DFT results

According to r²SCAN, Nb2Mn (P-3m1) has a volume of 15 Å³/atom.
According to SCAN+rVV10, AgCu (R-3m) (+1.5% uniaxial strain along [0001]) has a volume of 14 Å³/atom.
At the HSE06 level, SrSiS3 (Pm-3m) shows a volume of 20 Å³/atom.
At the HSE06 level, GaAlBSb3 (Cm) (P1 order with 57% unlike pairs) shows a volume of 25 Å³/atom.